Simulation summary

Compound, Space group, Theory, Cohesive energy [eV per atom]
InNaTe₂, "I4/mcm, no. 140", r2SCAN+rVV10, 2.93
Sn₅Ba, "P6/mmm, no. 191", r2SCAN+rVV10, 3.59